DFT results

amorphous SiO₂ with 4.1 OH/nm², reaction [C4H12NSi]* + Ru(cymene)(chd) → [C4H12NSi]Ru(cymene)* + chd (Ru(cymene)(chd) = (1,3-cyclohexadiene)(p-cymene)ruthenium) at a full inhibitor layer of bis(dimethylamino)dimethylsilane (bound by SiMe2(NMe2)2 + H* → SiC4H12N* + C2H7N; 2.1 per nm²), less one molecule per cell,, surface cell area 1.45 nm², p = 10 Pa; transition-state theory on HSE06-D3(BJ)//r2SCAN+rVV10 (remark: not checked against measurements; from a constrained structure, not a true saddle; one patch of a glass that a learned potential made; the reference layer relaxed to a lower form; the slab has a lower form; the true top may be higher; with estimated vibrations); log10 of the rate constant from the adsorbed state in s⁻¹ at 250 °C: -16.1
bare Ru(0001) surface, reaction [C5H6O2]H* + RuCpEt(CO)2 → [C5H6O2]Ru(C5H5)(CO)2* + C2H6 (RuCpEt(CO)2 = dicarbonyl(cyclopentadienyl)(ethyl)ruthenium) at a full inhibitor layer of acetylacetone (enol) (bound by Hacac → C5H7O2* + ½ H2; 2.5 per nm²), surface cell area 1.57 nm², p = 10 Pa; transition-state theory on optB88-vdW//r2SCAN+rVV10 (remark: not checked against measurements; an upper limit; with estimated vibrations); log10 of the rate constant from the adsorbed state in s⁻¹ at 250 °C: -8.0
amorphous Al₂O₃ with 7.2 OH/nm², reaction O-[C3H9Si]* + MoO2Cl2 → O-MoOCl2(O[C3H9Si])* at a full inhibitor layer of chlorotrimethylsilane (bound by SiMe3Cl + H* → SiC3H9* + HCl; 2.7 per nm²), surface cell area 1.11 nm², p = 10 Pa; transition-state theory on ωB97M-V//r2SCAN+rVV10 (remark: not checked against measurements; one patch of a glass that a learned potential made; the slab has a lower form; with estimated vibrations); log10 of the rate constant from the adsorbed state in s⁻¹ at 400 °C: 1.7
a-Si₃N₄ with 4.3 NH₂/nm² and 4.3 NH/nm², reaction Mo(MeCp)(CO)2(NO) → Mo(MeCp)(CO)(NO)* + CO (Mo(MeCp)(CO)2(NO) = dicarbonyl(methylcyclopentadienyl)(nitrosyl)molybdenum) at a full inhibitor layer of acetic acid (bound by AcOH + NH2* → C2H3O2* + NH3; 4.3 per nm²), surface cell area 1.16 nm², p = 10 Pa; transition-state theory on rev-vdW-DF2//r2SCAN+rVV10 (remark: not checked against measurements; an unconfirmed saddle; its edge-sharing tetrahedra may be unusually reactive; one patch of a glass that a learned potential made; the slab has a lower form; with estimated vibrations); log10 of the rate constant from the adsorbed state in s⁻¹ at 250 °C: -14.1
bare amorphous HfO2, reaction MoCl5 → MoCl4* + Cl* at a full inhibitor layer of aniline (bound by aniline → C6H6N* + H*; 1.7 per nm²), less one molecule per cell,, 1.19 nm² cell, gas at 10 Pa; transition-state theory on HSE06-D3(BJ)//r2SCAN+rVV10 (remark: not checked against measurements; one patch of a glass that a learned potential made; the reference layer relaxed to a lower form; with estimated vibrations); log10 of the rate constant from the adsorbed state in s⁻¹ at 400 °C: 8.8
bare W(110) surface, reaction Ru(tmm)(CO)3 → Ru(CO)3* + tmm* (Ru(tmm)(CO)3 = tricarbonyl(trimethylenemethane)ruthenium), surface cell area 1.13 nm², p = 10 Pa; transition-state theory on rev-vdW-DF2//r2SCAN+rVV10 (remark: this method missed its lab check on sticking probabilities; a higher saddle may lie on the way; the adsorbed molecule has a nearly broken bond; with estimated vibrations); log10 of the rate constant from the adsorbed state in s⁻¹ at 250 °C: 4.3